According to PET-OMat-S (machine-learned potential), Ga2Al4N5As (space group Cm) has a B0 of 144 GPa.

At the PBEsol level, NbWMo2 (space group P4/mmm) (remark: without LO-TO splitting) shows an ω_max(Γ) of 273 cm-1.

At the PBEsol+D3 level, Ga2GeTe (space group I-42d, tetragonal) shows a volume per atom of 25.9 A^3/atom.

According to HSE06, Ag2BeGeO4 (space group I-4, tetragonal) has a computed smallest direct gap of 2.518 eV and a hole effective mass (harmonic mean over directions) of 2.567 m₀.